Calculated properties

(11-20)-oriented Mg<sub>2</sub>CdZnTe<sub>4</sub> surface (space group #160), 6.7-Å-thick slab by r2SCAN meta-GGA -> E<sub>vac</sub> − E<sub>CBM</sub> 3.3 eV